Relaxed structures from a DFT study of one Ar atom in amorphous WO3

They can include metastable forms, forms that only their symmetry keeps from distorting, and reference structures, such as a clean host or a free molecule. Many lattices were held, and may come from another functional. Learned potentials proposed many of the starting structures, and made any amorphous part.

A cell of the film (81 O and 27 W atoms), relaxed in r2SCAN+rVV10:
108
Lattice="11.4241 1.3302 -2.0647 1.1292 13.9252 0.4156 -1.9872 0.5118 13.5165" pbc="T T T"
O 11.568 9.244 -1.18
O 6.9 12.118 -0.575
O 8.906 2.565 -0.385
O 5.246 6.066 0.036
O 4.29 9.66 -0.012
O 9.614 11.398 -0.033
O 8.652 14.016 0.044
O 7.02 8.874 0.173
O 1.589 10.389 0.249
W 7.564 1.793 0.307
W 1.738 8.45 0.72
O 4.656 12.496 0.77
O 2.806 6.935 0.992
W 5.625 9.205 1.089
O 6.554 3.105 1.237
W 4.4 6.034 1.512
O 3.938 4.287 1.597
O 8.266 1.35 2.007
O 4.484 1.869 2.108
O 5.169 7.774 2.138
O 6.007 10.651 2.156
O 6.732 13.35 2.219
O 2.184 9.23 2.393
W 5.313 12.44 2.487
O 0.965 11.748 2.703
O 1.689 2.34 2.807
W 5.479 3.426 2.759
O 5.767 5.237 2.828
O 4.223 13.786 3.237
O 9.942 9.657 3.257
O 3.67 11.282 3.328
W 3.124 1.662 3.4
O 3.237 6.262 3.509
W 1.997 10.716 3.565
O 6.8 2.599 3.751
W 8.325 1.297 3.876
O 10.396 6.177 3.994
O 4.173 3.151 4.123
O 10.699 13.874 4.273
O 9.5 2.499 4.432
O 6.009 12.031 4.409
O 8.14 13.73 4.547
O 0.611 6.695 4.608
O 1.028 9.411 4.625
W 2.423 5.96 5.016
O 1.506 4.347 5.125
O 2.887 1.139 5.21
O 8.544 11.137 5.305
O 1.824 11.637 5.38
W 0.174 8.151 5.632
W 7.194 12.548 5.614
O 3.84 5.205 6.026
O 2.455 7.389 6.17
W 10.127 11.55 6.17
O 0.542 2.19 6.258
O 6.344 14.106 6.278
O 9.043 15.253 6.325
W 0.324 4.024 6.674
W 3.897 1.11 6.811
O 0.079 10.059 6.949
W 1.119 11.889 7.027
O 8.892 12.85 6.997
O 6.518 11.633 7.122
O 3.255 2.88 7.217
O 1.426 13.642 7.334
O 0.245 7.499 7.418
O 10.396 10.374 7.356
O 1.47 5.126 7.637
W 9.909 14.436 7.643
W 3.963 4.561 7.778
W -0.105 1.381 7.904
O 5.649 4.43 7.902
O 5.314 1.597 7.986
O 2.353 11.239 8.104
O 4.285 13.805 8.134
O -0.566 3.179 8.194
W 1.84 7.108 8.405
O 3.554 6.261 8.467
O 2.533 8.771 8.726
O -0.194 11.801 8.683
O 1.297 1.364 8.858
O 4.861 10.58 9.034
W 6.537 11.378 9.046
O 7.266 13.133 9.045
O 9.066 15.119 9.042
O 7.756 10.203 9.087
O 10.391 12.927 9.053
O -0.06 14.251 9.544
O 3.624 3.865 9.641
O 1.181 6.703 9.91
W 3.176 10.207 9.916
W 7.195 14.772 9.976
O 6.329 2.665 10.252
O 1.431 10.36 10.621
O 3.427 11.911 10.841
O 5.689 14.502 10.821
W 4.931 3.679 10.889
O 6.441 11.759 10.947
O 3.816 9.135 11.056
O 5.516 5.219 11.29
O 8.07 13.835 11.412
O 3.1 14.557 11.909
W 0.293 10.892 12.048
O 1.301 12.423 12.218
O 4.299 2.844 12.37
O 0.051 9.004 12.358
W 3.146 12.94 12.385
W 6.744 12.894 12.43

A cell of the film with one added Ar (1 Ar, 81 O and 27 W atoms), relaxed in r2SCAN+rVV10:
109
Lattice="11.4241 1.3302 -2.0647 1.1292 13.9252 0.4156 -1.9872 0.5118 13.5165" pbc="T T T"
O 11.543 9.254 -1.183
O 6.894 12.117 -0.576
O 8.896 2.56 -0.39
O 5.205 6.057 0.016
O 4.263 9.663 -0.026
O 9.608 11.391 -0.033
O 8.65 14.008 0.048
O 6.993 8.868 0.158
O 1.575 10.391 0.247
W 7.558 1.786 0.307
W 1.716 8.45 0.718
O 4.652 12.501 0.767
O 2.774 6.929 0.99
W 5.599 9.202 1.075
O 6.545 3.102 1.232
W 4.372 6.024 1.499
O 3.916 4.278 1.592
O 8.259 1.353 2.009
O 4.48 1.863 2.106
O 5.144 7.769 2.118
O 5.989 10.643 2.146
O 6.732 13.34 2.218
O 2.17 9.231 2.39
W 5.308 12.436 2.484
O 0.956 11.749 2.706
O 1.682 2.332 2.804
W 5.471 3.424 2.751
O 5.749 5.237 2.81
O 4.224 13.781 3.24
O 9.944 9.666 3.266
O 3.663 11.281 3.326
W 3.118 1.659 3.399
O 3.222 6.256 3.502
W 1.99 10.717 3.564
O 6.791 2.604 3.749
W 8.319 1.302 3.879
O 10.388 6.192 4.008
O 4.162 3.152 4.116
O 10.694 13.88 4.276
O 9.492 2.506 4.433
O 6.009 12.023 4.406
O 8.133 13.731 4.548
O 0.603 6.698 4.608
O 1.035 9.411 4.635
W 2.414 5.958 5.013
O 1.493 4.349 5.133
O 2.881 1.141 5.21
O 8.545 11.138 5.305
O 1.818 11.645 5.379
W 0.176 8.153 5.638
W 7.192 12.545 5.611
O 3.835 5.206 6.019
O 2.45 7.386 6.168
W 10.125 11.553 6.172
O 0.538 2.198 6.269
O 6.336 14.101 6.278
O 9.039 15.255 6.327
W 0.312 4.033 6.688
W 3.894 1.109 6.81
O 0.078 10.065 6.952
W 1.115 11.894 7.028
O 8.89 12.851 6.998
O 6.518 11.63 7.121
O 3.26 2.882 7.213
O 1.421 13.648 7.34
O 0.248 7.505 7.426
O 10.395 10.377 7.359
O 1.46 5.13 7.648
W 9.907 14.438 7.645
W 3.976 4.56 7.769
W -0.108 1.386 7.91
O 5.662 4.434 7.876
O 5.311 1.593 7.988
O 2.351 11.244 8.103
O 4.277 13.809 8.135
O -0.577 3.183 8.203
W 1.845 7.109 8.407
O 3.558 6.258 8.462
O 2.54 8.773 8.72
O -0.197 11.806 8.685
O 1.292 1.378 8.866
O 4.858 10.581 9.032
W 6.536 11.375 9.045
O 7.265 13.13 9.047
O 9.063 15.118 9.045
O 7.753 10.199 9.088
O 10.395 12.929 9.053
O -0.065 14.255 9.548
O 3.647 3.864 9.632
O 1.191 6.714 9.916
W 3.173 10.208 9.915
W 7.193 14.77 9.977
O 6.331 2.663 10.255
O 1.43 10.356 10.621
O 3.424 11.913 10.838
O 5.687 14.501 10.822
W 4.935 3.673 10.898
O 6.436 11.756 10.947
O 3.815 9.137 11.055
O 5.518 5.212 11.306
O 8.066 13.83 11.414
Ar 1.001 3.875 11.759
O 3.099 14.56 11.905
W 0.293 10.89 12.051
O 1.298 12.425 12.217
O 4.291 2.829 12.37
O 0.034 9.003 12.357
W 3.142 12.943 12.382
W 6.74 12.889 12.43

A cell of the film with one added Ar (1 Ar, 81 O and 27 W atoms), relaxed in r2SCAN+rVV10:
109
Lattice="11.4241 1.3302 -2.0647 1.1292 13.9252 0.4156 -1.9872 0.5118 13.5165" pbc="T T T"
O 11.564 9.257 -1.159
O 6.856 12.135 -0.583
O 9.041 2.514 -0.358
O 5.23 6.151 -0.013
O 4.273 9.701 -0.035
O 9.537 11.359 -0.026
O 8.666 14.014 -0.002
O 7.016 8.946 0.146
W 7.632 1.795 0.242
O 1.565 10.395 0.242
W 1.733 8.462 0.725
O 4.621 12.556 0.763
O 2.807 6.956 1.045
W 5.616 9.256 1.062
O 6.592 3.098 1.163
W 4.436 6.079 1.488
O 3.976 4.33 1.552
O 8.27 1.327 1.974
O 4.494 1.913 2.074
O 5.191 7.82 2.12
O 5.976 10.702 2.129
O 6.726 13.387 2.191
O 2.199 9.259 2.384
W 5.298 12.499 2.478
W 5.524 3.453 2.681
O 5.845 5.262 2.738
O 0.897 11.726 2.718
O 1.72 2.418 2.822
O 10.028 9.612 3.169
O 3.636 11.361 3.289
O 4.243 13.855 3.254
W 3.159 1.741 3.403
O 3.392 6.248 3.604
W 1.992 10.737 3.555
O 6.822 2.607 3.688
W 8.316 1.284 3.836
O 10.482 6.174 4.007
O 4.227 3.234 4.074
O 10.686 13.848 4.255
O 9.498 2.476 4.411
O 5.991 12.048 4.379
O 8.121 13.742 4.523
O 0.751 6.659 4.617
O 1.142 9.377 4.655
W 2.554 5.942 5.096
O 2.934 1.24 5.216
O 1.621 4.333 5.209
O 8.531 11.143 5.249
O 1.814 11.646 5.366
W 0.246 8.115 5.613
W 7.174 12.557 5.594
Ar 7.526 4.859 5.931
W 10.109 11.536 6.125
O 3.92 5.164 6.205
O 2.54 7.366 6.237
O 0.538 2.179 6.253
O 6.324 14.094 6.272
O 9.025 15.251 6.3
W 0.386 3.997 6.703
W 3.899 1.118 6.845
O 0.078 10.032 6.925
W 1.1 11.881 7.011
O 8.872 12.837 6.96
O 6.509 11.612 7.088
O 3.19 2.854 7.335
O 10.359 10.347 7.303
O 1.408 13.634 7.311
O 0.26 7.456 7.395
W 9.883 14.417 7.61
O 1.532 5.087 7.728
W -0.123 1.355 7.902
O 5.315 1.577 7.99
W 3.806 4.543 7.964
O 2.335 11.241 8.095
O 4.277 13.78 8.111
O -0.531 3.165 8.212
O 5.458 4.317 8.439
W 1.809 7.133 8.467
O 3.51 6.289 8.596
O 2.496 8.794 8.749
O -0.212 11.782 8.664
O 1.279 1.301 8.853
O 4.836 10.606 9.012
W 6.53 11.379 9.018
O 10.368 12.901 9.034
O 7.268 13.11 9.028
O 9.056 15.094 9.018
O 7.742 10.198 9.071
O -0.081 14.233 9.527
O 3.346 3.911 9.803
W 3.167 10.248 9.916
O 1.099 6.761 9.956
W 7.214 14.749 10.012
O 6.358 2.599 10.262
O 1.413 10.374 10.621
W 4.942 3.742 10.715
O 3.395 11.944 10.835
O 5.685 14.469 10.81
O 6.408 11.739 10.937
O 3.814 9.175 11.052
O 5.523 5.266 11.172
O 8.069 13.777 11.403
O 3.068 14.591 11.906
W 0.274 10.896 12.04
O 1.261 12.449 12.205
O 4.474 2.907 12.251
O 0.046 9.003 12.366
W 6.699 12.861 12.419
W 3.099 12.975 12.385

A cell of the film with one added Ar (1 Ar, 81 O and 27 W atoms), relaxed in r2SCAN+rVV10:
109
Lattice="11.4241 1.3302 -2.0647 1.1292 13.9252 0.4156 -1.9872 0.5118 13.5165" pbc="T T T"
O 11.582 9.24 -1.166
O 6.903 12.113 -0.581
O 8.914 2.555 -0.388
O 5.265 6.076 0.044
O 4.299 9.657 -0.006
O 9.615 11.389 -0.04
O 8.659 14.008 0.042
O 7.03 8.883 0.183
W 7.572 1.785 0.307
O 1.598 10.386 0.252
W 1.751 8.448 0.727
O 4.661 12.5 0.761
O 2.822 6.936 0.998
W 5.633 9.21 1.097
O 6.571 3.106 1.238
W 4.418 6.04 1.519
O 3.957 4.293 1.599
O 8.276 1.343 2.007
O 4.498 1.877 2.108
O 5.183 7.78 2.15
O 6.007 10.659 2.164
O 6.736 13.359 2.21
O 2.203 9.228 2.398
W 5.315 12.451 2.479
O 0.943 11.724 2.719
O 1.703 2.357 2.804
W 5.497 3.43 2.76
O 5.785 5.241 2.833
O 9.956 9.66 3.246
O 4.229 13.802 3.227
O 3.66 11.313 3.305
W 3.135 1.673 3.397
O 3.246 6.26 3.518
W 2.004 10.713 3.569
O 6.815 2.599 3.751
W 8.334 1.291 3.875
O 10.399 6.161 3.988
O 4.189 3.157 4.124
O 10.707 13.866 4.273
O 9.512 2.49 4.432
O 6.006 12.049 4.404
O 8.147 13.73 4.545
O 0.614 6.683 4.603
O 1.06 9.395 4.638
W 2.424 5.947 5.019
O 1.513 4.333 5.127
O 2.897 1.145 5.206
O 8.541 11.136 5.3
Ar 5.006 9.098 5.44
O 1.835 11.632 5.383
W 0.185 8.139 5.632
W 7.196 12.551 5.612
O 3.843 5.205 6.034
O 2.436 7.368 6.185
W 10.126 11.544 6.165
O 0.551 2.178 6.263
O 6.354 14.112 6.278
O 9.053 15.249 6.324
W 0.325 4.012 6.676
W 3.902 1.113 6.809
O 0.083 10.052 6.949
W 1.124 11.879 7.029
O 8.894 12.845 6.994
O 6.514 11.635 7.116
O 3.259 2.88 7.22
O 1.433 13.632 7.34
O 0.233 7.491 7.421
O 10.391 10.368 7.352
O 1.464 5.116 7.642
W 9.914 14.428 7.643
W 3.966 4.56 7.786
W -0.099 1.371 7.907
O 5.652 4.437 7.913
O 5.319 1.6 7.987
O 2.357 11.228 8.105
O 4.291 13.805 8.127
O -0.567 3.168 8.194
W 1.828 7.099 8.408
O 3.546 6.255 8.477
O 2.526 8.76 8.729
O -0.192 11.792 8.684
O 1.303 1.361 8.862
O 4.861 10.57 9.026
W 6.535 11.374 9.041
O 7.264 13.13 9.04
O 9.07 15.112 9.042
O 7.754 10.201 9.076
O 10.392 12.917 9.055
O -0.052 14.24 9.548
O 3.629 3.857 9.646
O 1.164 6.694 9.911
W 3.178 10.196 9.914
W 7.198 14.768 9.973
O 6.335 2.659 10.255
O 1.435 10.35 10.623
O 3.431 11.901 10.836
O 5.693 14.499 10.82
W 4.938 3.67 10.893
O 6.44 11.754 10.941
O 3.823 9.126 11.053
O 5.521 5.211 11.294
O 8.074 13.826 11.407
O 3.104 14.55 11.898
W 0.296 10.885 12.048
O 1.305 12.416 12.214
O 4.305 2.836 12.374
O 0.055 8.998 12.362
W 3.149 12.934 12.378
W 6.748 12.889 12.426

A cell of the film with one added Ar (1 Ar, 81 O and 27 W atoms), relaxed in r2SCAN+rVV10:
109
Lattice="11.4241 1.3302 -2.0647 1.1292 13.9252 0.4156 -1.9872 0.5118 13.5165" pbc="T T T"
O 11.552 9.261 -1.178
O 6.884 12.123 -0.577
O 8.88 2.569 -0.391
O 5.217 6.064 0.027
O 4.28 9.673 -0.018
O 9.601 11.4 -0.038
O 8.64 14.014 0.048
O 7.011 8.888 0.166
O 1.579 10.402 0.25
W 7.543 1.793 0.308
W 1.723 8.464 0.722
O 4.64 12.505 0.768
O 2.788 6.947 0.996
W 5.615 9.217 1.082
O 6.534 3.111 1.234
W 4.383 6.044 1.51
O 3.914 4.3 1.607
O 8.25 1.36 2.008
O 4.465 1.882 2.102
O 5.161 7.783 2.127
O 5.994 10.662 2.151
O 6.716 13.363 2.216
O 2.171 9.243 2.395
W 5.298 12.451 2.485
O 0.954 11.763 2.705
O 1.672 2.352 2.803
W 5.462 3.436 2.755
O 5.756 5.246 2.82
O 4.207 13.796 3.233
O 9.928 9.669 3.256
O 3.658 11.293 3.33
W 3.106 1.673 3.395
O 3.229 6.279 3.515
W 1.984 10.73 3.567
O 6.784 2.611 3.748
W 8.307 1.31 3.878
O 10.381 6.192 4.001
O 4.158 3.158 4.121
O 10.684 13.888 4.275
O 9.483 2.512 4.435
O 5.995 12.041 4.405
O 8.124 13.742 4.547
O 0.601 6.71 4.611
O 1.014 9.425 4.626
W 2.413 5.974 5.02
O 1.491 4.362 5.13
O 2.867 1.148 5.205
O 8.529 11.149 5.303
O 1.81 11.651 5.381
W 0.16 8.165 5.633
W 7.178 12.559 5.613
O 7.896 1.34 5.91
O 3.825 5.215 6.033
O 2.446 7.4 6.175
W 10.11 11.563 6.169
O 0.523 2.203 6.263
O 6.325 14.116 6.274
W 0.309 4.038 6.677
W 3.876 1.12 6.806
O 0.062 10.072 6.948
W 1.102 11.904 7.028
O 8.874 12.861 6.996
O 6.501 11.643 7.119
O 3.234 2.887 7.214
O 1.408 13.657 7.337
O 0.232 7.511 7.418
O 10.38 10.385 7.354
O 1.455 5.138 7.644
W 9.891 14.447 7.644
W 3.94 4.567 7.785
W -0.123 1.396 7.91
O 5.625 4.435 7.916
O 5.294 1.603 7.985
O 2.335 11.253 8.105
O 4.263 13.814 8.127
O -0.58 3.193 8.2
W 1.824 7.119 8.409
O 3.536 6.267 8.478
O 2.52 8.782 8.724
O -0.212 11.814 8.684
O 1.279 1.374 8.864
O 4.844 10.59 9.029
W 6.521 11.386 9.043
O 7.249 13.14 9.043
O 9.046 15.129 9.044
O 7.74 10.211 9.082
O 10.375 12.937 9.055
O -0.08 14.264 9.547
O 3.59 3.858 9.64
O 1.158 6.726 9.914
W 3.161 10.219 9.914
W 7.174 14.78 9.974
O 6.298 2.673 10.255
O 1.415 10.37 10.619
O 3.411 11.923 10.838
O 5.669 14.504 10.818
W 4.891 3.672 10.895
O 6.424 11.764 10.944
O 3.801 9.148 11.056
O 5.464 5.215 11.303
O 8.051 13.842 11.41
Ar 1.063 3.958 11.922
O 3.087 14.568 11.911
W 0.279 10.903 12.046
O 1.286 12.435 12.215
O 4.269 2.827 12.374
O 0.036 9.016 12.359
W 3.131 12.95 12.384
W 6.73 12.898 12.428

A cell of the film with one added Ar (1 Ar, 81 O and 27 W atoms), relaxed in r2SCAN+rVV10:
109
Lattice="11.4241 1.3302 -2.0647 1.1292 13.9252 0.4156 -1.9872 0.5118 13.5165" pbc="T T T"
O 11.571 9.244 -1.196
O 6.908 12.103 -0.593
O 8.914 2.549 -0.406
O 9.622 11.386 -0.051
O 5.245 6.063 0.012
O 4.307 9.665 -0.042
O 8.659 14.002 0.025
O 7.033 8.861 0.158
O 1.601 10.384 0.233
W 7.572 1.779 0.289
W 1.742 8.444 0.704
O 4.665 12.49 0.752
O 2.805 6.926 0.976
W 5.634 9.201 1.066
O 6.568 3.1 1.217
W 4.404 6.028 1.49
O 3.948 4.281 1.577
O 8.273 1.339 1.99
O 4.5 1.864 2.089
O 5.166 7.773 2.112
O 6.018 10.644 2.136
O 6.745 13.341 2.199
O 2.194 9.224 2.376
W 5.325 12.433 2.468
W 5.493 3.423 2.737
O 0.974 11.741 2.688
O 1.705 2.336 2.783
O 5.778 5.235 2.803
O 9.959 9.655 3.237
O 4.239 13.781 3.22
O 3.68 11.277 3.31
W 3.138 1.658 3.38
O 3.25 6.252 3.494
W 2.009 10.71 3.548
O 6.812 2.598 3.732
W 8.332 1.289 3.859
O 10.402 6.177 3.979
O 4.185 3.149 4.101
O 10.706 13.866 4.259
O 9.508 2.491 4.414
O 6.021 12.019 4.389
O 8.144 13.727 4.53
O 0.625 6.689 4.588
O 1.05 9.403 4.614
Ar 7.191 8.158 4.78
W 2.435 5.95 5.001
O 1.513 4.34 5.11
O 2.896 1.137 5.19
O 8.56 11.137 5.278
O 1.834 11.634 5.363
W 0.19 8.143 5.615
W 7.204 12.539 5.595
O 3.849 5.195 6.014
O 0.547 2.186 6.242
O 2.464 7.378 6.156
W 10.138 11.545 6.151
O 6.348 14.093 6.261
O 9.051 15.247 6.308
W 0.327 4.02 6.659
W 3.902 1.1 6.793
O 0.093 10.053 6.933
W 1.129 11.884 7.01
O 8.902 12.843 6.978
O 6.531 11.619 7.101
O 3.261 2.869 7.202
O 10.401 10.365 7.335
O 1.433 13.638 7.318
O 0.253 7.491 7.4
O 1.476 5.117 7.623
W 9.917 14.429 7.626
W 3.966 4.549 7.766
W -0.099 1.376 7.887
O 5.651 4.415 7.897
O 5.319 1.583 7.969
O 2.364 11.235 8.086
O 4.286 13.795 8.112
O -0.564 3.174 8.176
W 1.847 7.101 8.389
O 3.559 6.251 8.455
O 2.54 8.764 8.707
O -0.184 11.795 8.668
O 1.302 1.363 8.842
O 4.869 10.571 9.012
W 6.548 11.364 9.026
O 10.401 12.918 9.037
O 7.275 13.119 9.026
O 9.072 15.109 9.026
O 7.764 10.187 9.065
O -0.054 14.245 9.528
O 3.621 3.853 9.628
O 1.183 6.699 9.893
W 3.185 10.2 9.897
W 7.201 14.759 9.958
O 6.329 2.651 10.236
O 1.44 10.352 10.602
O 3.436 11.903 10.822
O 5.695 14.483 10.802
W 4.932 3.664 10.873
O 6.451 11.744 10.928
O 3.826 9.128 11.037
O 5.516 5.205 11.275
O 8.077 13.823 11.394
O 3.113 14.548 11.894
W 0.304 10.885 12.03
O 1.309 12.419 12.197
O 0.06 8.997 12.343
O 4.303 2.828 12.354
W 3.154 12.93 12.368
W 6.752 12.88 12.411

A cell of the film with one added Ar (1 Ar, 81 O and 27 W atoms), relaxed in r2SCAN+rVV10:
109
Lattice="11.4241 1.3302 -2.0647 1.1292 13.9252 0.4156 -1.9872 0.5118 13.5165" pbc="T T T"
O 11.573 9.244 -1.161
O 6.896 12.143 -0.556
O 8.902 2.594 -0.363
O 4.283 9.666 0.011
O 9.609 11.421 -0.016
O 5.252 6.065 0.058
O 8.65 14.041 0.058
O 7.017 8.889 0.186
W 7.561 1.817 0.325
O 1.582 10.397 0.266
W 1.741 8.457 0.735
O 4.651 12.51 0.788
O 2.813 6.946 1.002
Ar 8.564 5.864 1.068
W 5.623 9.215 1.108
O 6.54 3.114 1.259
W 4.402 6.04 1.531
O 3.931 4.297 1.618
O 8.262 1.368 2.024
O 4.472 1.878 2.132
O 5.174 7.782 2.156
O 6.003 10.662 2.174
O 6.725 13.362 2.239
O 2.183 9.237 2.409
W 5.306 12.451 2.505
O 0.965 11.757 2.716
O 1.677 2.348 2.832
W 5.469 3.433 2.784
O 5.757 5.244 2.857
O 9.929 9.667 3.272
O 3.667 11.289 3.347
O 4.214 13.793 3.257
W 3.112 1.669 3.423
O 3.226 6.276 3.522
W 1.993 10.724 3.579
O 6.793 2.609 3.771
W 8.322 1.31 3.892
O 10.387 6.193 4.017
O 4.161 3.158 4.147
O 10.696 13.888 4.288
O 9.496 2.512 4.448
O 6.005 12.043 4.427
O 0.599 6.708 4.617
O 1.011 9.423 4.635
O 8.138 13.741 4.563
W 2.411 5.973 5.028
O 1.494 4.361 5.138
O 2.878 1.146 5.233
O 8.539 11.148 5.324
O 1.821 11.643 5.396
W 0.162 8.162 5.644
W 7.191 12.561 5.631
O 7.912 1.339 5.925
O 3.828 5.22 6.038
O 2.442 7.403 6.182
W 10.123 11.562 6.186
O 0.535 2.204 6.271
O 6.343 14.123 6.293
W 0.315 4.038 6.692
W 3.896 1.123 6.83
O 0.073 10.072 6.963
W 1.115 11.9 7.042
O 8.89 12.862 7.014
O 6.513 11.65 7.14
O 3.253 2.892 7.235
O 1.423 13.654 7.346
O 0.235 7.51 7.43
O 10.395 10.386 7.373
O 1.464 5.138 7.652
W 9.908 14.449 7.659
W 3.958 4.576 7.789
W -0.107 1.393 7.916
O 5.645 4.45 7.908
O 5.316 1.616 8.001
O 2.35 11.253 8.12
O -0.57 3.19 8.211
O 4.294 13.815 8.156
W 1.832 7.123 8.417
O 3.547 6.277 8.477
O 2.524 8.786 8.739
O -0.197 11.813 8.698
O 1.297 1.377 8.867
O 7.751 10.225 9.107
O 4.856 10.597 9.051
W 6.531 11.398 9.064
O 10.388 12.939 9.07
O 7.262 13.152 9.062
O 9.066 15.135 9.059
O -0.061 14.262 9.559
O 3.629 3.887 9.657
O 1.174 6.716 9.921
W 3.171 10.219 9.931
W 7.195 14.793 9.992
O 6.331 2.686 10.268
O 1.428 10.373 10.639
O 5.689 14.526 10.838
W 4.937 3.704 10.904
O 3.425 11.922 10.862
O 6.434 11.782 10.965
O 3.812 9.143 11.066
O 5.523 5.245 11.303
O 8.068 13.853 11.428
O 3.09 14.57 11.922
W 0.288 10.903 12.065
O 1.297 12.432 12.24
O 4.301 2.872 12.384
O 0.047 9.014 12.372
W 6.741 12.917 12.447
W 3.141 12.954 12.403

A cell of the film (81 O and 27 W atoms), relaxed in r2SCAN+rVV10:
108
Lattice="13.3709 -1.4436 -0.6375 -1.4466 11.2492 -0.8458 -0.6031 -0.8131 14.2125" pbc="T T T"
O 10.471 9.13 -0.855
W 4.996 8.321 -0.675
O 6.472 4.564 -0.597
O 1.646 6.707 -0.643
O 10.893 0.506 -0.513
O 12.217 4.431 -0.327
O -0.301 8.337 -0.346
W 1.425 8.787 -0.11
O 5.723 6.992 0.073
O 3.327 8.447 0.141
O 5.83 9.743 0.189
O 1.922 1.937 0.267
W 7.025 0.32 0.433
O 1.357 10.529 0.423
O 4.4 2.777 0.676
W 3.56 1.145 1.054
O 5.268 0.453 1.314
O 7.945 1.113 1.608
O 1.314 8.284 1.868
O 6.198 7.392 2.705
O 3.064 1.443 2.768
O 3.399 9.765 3.071
W 1.795 9.255 3.321
O 2.23 -0.483 4.347
O 3.19 3.346 4.415
W 6.143 7.071 4.367
O 4.432 5.95 4.477
O 6.89 5.356 4.59
W 2.537 1.429 4.716
O 1.701 8.285 4.832
O 7.697 7.85 5.022
O 5.071 8.542 5.117
O 0.986 1.872 5.257
W 3.645 4.676 5.506
O 2.068 5.768 5.503
O 7.969 3.154 5.936
O -0.406 6.845 5.89
O 3.54 1.215 6.093
O 5.257 4.132 6.213
W 7.176 4.589 6.339
W 1.178 7.143 6.413
O 8.524 5.878 6.526
O 5.923 6.73 6.701
W 8.109 7.738 6.934
O 3.265 7.672 6.989
W 4.922 8.329 6.955
O 9.635 8.465 7.082
O 2.843 4.189 7.168
O 6.847 9.037 7.209
O 0.805 8.839 7.294
O 4.55 10.045 7.646
O 1.206 6.065 7.985
O 8.152 0.694 8.336
O 11.823 4.21 8.274
O 7.179 4.519 8.255
O 0.51 3.44 8.515
W -0.021 9.843 8.612
W 1.858 4.446 8.735
O 7.789 7.036 8.736
O 0.179 -0.34 9.032
O 5.129 7.839 8.954
O 5.289 1.239 9.132
O -1.142 8.349 9.096
O 2.756 0.091 9.19
W 11.456 5.477 9.344
O 3.019 2.914 9.391
O 9.666 5.41 9.447
O 3.425 5.681 9.424
W 7.022 0.122 9.459
W 7.568 5.544 9.807
W 3.738 1.383 10.014
O 5.831 5.657 10.284
W 4.344 6.952 10.257
O 0.604 9.861 10.342
O 2.934 8.224 10.363
O 7.906 -0.947 10.575
O 1.431 4.826 10.669
O 7.223 1.497 10.822
O 7.92 3.982 10.799
O 11.049 7.282 10.932
O 8.713 9.007 10.983
O 4.431 -0.221 11.13
W 2.298 9.731 11.34
O 9.677 0.817 11.366
O 8.026 6.556 11.362
O 2.18 1.415 11.489
O 4.637 2.338 11.498
O 10.339 3.334 11.509
O -1.076 6.332 11.537
W 8.648 2.45 11.57
O 5.224 7.604 11.842
W 9.581 7.499 11.882
O 3.26 6.164 12.127
O -0.499 0.787 12.269
W 9.329 -0.702 12.358
W 1.937 4.888 12.415
O 1.175 8.407 12.389
O 3.679 9.474 12.502
W 11.257 4.619 12.558
W 0.905 1.635 12.738
O 0.523 3.405 12.71
O 9.868 5.698 12.892
O 8.273 2.473 13.223
O 3.097 3.694 13.155
O 7.717 -0.821 13.262
W 4.752 2.524 13.31
O 3.076 -0.265 13.429
O 5.786 0.989 13.601

A cell of the film with one added Ar (1 Ar, 81 O and 27 W atoms), relaxed in r2SCAN+rVV10:
109
Lattice="13.3709 -1.4436 -0.6375 -1.4466 11.2492 -0.8458 -0.6031 -0.8131 14.2125" pbc="T T T"
O 10.428 9.13 -0.851
W 4.919 8.279 -0.695
O 6.62 4.521 -0.588
O 10.819 0.51 -0.531
O 12.203 4.412 -0.391
O -0.34 8.341 -0.343
W 1.386 8.807 -0.117
O 5.681 6.957 0.029
O 3.254 8.4 0.141
O 5.754 9.712 0.139
W 7.013 0.304 0.388
O 1.365 10.541 0.44
O 1.89 1.929 0.555
O 4.413 2.76 0.637
W 3.567 1.17 1.141
O 5.264 0.434 1.273
O 7.948 1.074 1.565
O 1.236 8.294 1.865
Ar 1.71 4.941 2.062
O 6.201 7.338 2.731
O 3.216 1.413 2.882
O 3.367 9.701 3.073
W 1.752 9.229 3.328
O 2.224 -0.485 4.392
W 6.129 7.042 4.398
O 3.195 3.318 4.464
O 4.41 5.933 4.506
O 6.866 5.326 4.651
W 2.539 1.412 4.792
O 1.643 8.246 4.826
O 7.68 7.819 5.066
O 5.05 8.515 5.128
O 0.969 1.875 5.262
W 3.613 4.669 5.538
O 2.02 5.742 5.5
O -0.46 6.819 5.894
O 7.915 3.136 6.032
O 3.479 1.211 6.213
O 5.21 4.138 6.287
W 7.131 4.582 6.411
W 1.126 7.104 6.418
O 8.483 5.863 6.602
O 5.889 6.719 6.738
O 3.221 7.641 6.979
W 8.062 7.728 6.988
W 4.874 8.312 6.965
O 2.769 4.172 7.169
O 9.587 8.453 7.169
O 6.799 9.029 7.231
O 0.779 8.816 7.288
O 4.51 10.032 7.632
O 1.144 6.031 7.992
O 8.127 0.658 8.245
O 11.731 4.307 8.238
O 7.117 4.524 8.334
W -0.044 9.883 8.548
O 0.468 3.402 8.553
W 1.814 4.415 8.752
O 7.704 7.046 8.788
O 0.187 -0.31 8.87
O 5.039 7.837 8.972
O 5.313 1.216 9.142
O -1.207 8.436 9.082
O 2.772 0.1 9.154
O 3.054 2.937 9.345
W 11.39 5.561 9.333
W 7.017 0.121 9.404
O 3.336 5.697 9.426
O 9.6 5.47 9.49
W 7.503 5.56 9.875
W 3.734 1.401 10.003
O 5.75 5.678 10.345
W 4.266 6.943 10.281
O 2.836 8.265 10.341
O 0.538 9.925 10.306
O 7.898 -0.931 10.549
O 7.277 1.525 10.734
O 1.418 4.716 10.718
O 7.894 4.025 10.881
O 11.023 7.297 10.939
O 8.726 9.024 10.954
O 4.412 -0.203 11.145
O 9.696 0.806 11.325
W 2.218 9.745 11.289
O 2.298 1.436 11.39
O 10.349 3.346 11.441
O 7.951 6.608 11.411
O 4.712 2.383 11.479
W 8.677 2.448 11.539
O -1.102 6.381 11.492
O 5.13 7.688 11.833
W 9.546 7.506 11.883
O 3.204 6.19 12.095
W 9.296 -0.706 12.313
O -0.188 0.541 12.398
O 1.089 8.446 12.385
W 11.247 4.633 12.518
W 1.932 4.796 12.457
O 3.515 9.543 12.518
W 1.228 1.341 12.882
O 0.851 3.155 12.853
O 9.838 5.684 12.859
O 7.676 -0.88 13.211
O 8.326 2.388 13.197
O 3.298 3.837 13.212
W 4.823 2.563 13.288
O 2.797 -0.101 13.353
O 0.98 5.855 13.506
O 5.788 0.969 13.57
